Computed values

Calculations on NbRu<sub>2</sub>Pt intermetallic (space group P4/mmm) with LAK (remark: doubtful: it includes the strain energy of another functional's geometry) yield an enthalpy of formation of -0.41 eV per atom.